DFT results

crystal	system	theory	remark	⁷¹Ga quadrupolar coupling constant C_Q [MHz]
non-crystalline InGaZnO4 formed by cooling at 3 kelvin per picosecond	Ga atom (bonded to 4 O; to 5 O without the defect; 2.44 Å from the defect) at an O vacancy (charge +2; the missing O was bonded to 1 In and 2 Ga; nearest metals Ga at 2.4 Å, Zn at 2.7 Å, Ga at 2.7 Å, In at 2.8 Å and Zn at 2.8 Å)	HSE06 on r2SCAN geometries	such values missed their lab check; a learned potential made the glass; the sign means little, as η is near 1	-14.7